Simulation summary

Compound & Space group & System & Theory & Result \\
\hline
tetragonal HfZr3Au2 & P4mm & (110) face, 9.2 Å thin film & optB86b-vdW & DOS near EF (about ±0.2 eV) 1.430 states/eV per atom \\
Co3PtPd2 & C2/m & - & r²SCAN+rVV10 & DOS near EF (about ±0.2 eV) 0.882 states/eV per atom; spin polarization ratio near the Fermi energy -71.41 %; maximum site-projected spin moment 2.136 Bohr magnetons \\
hexagonal Ba4Rh2AuZn & P-6m2 & (11-20) face, 11.3 Å thin film & HISS & DOS near EF (about ±0.2 eV) 0.517 states/eV per atom \\
TiAl6 & C2/m & (100) surface, 9.5 Å film & DFT-r2SCAN & DOS near EF (about ±0.2 eV) 0.529 states/eV per atom \\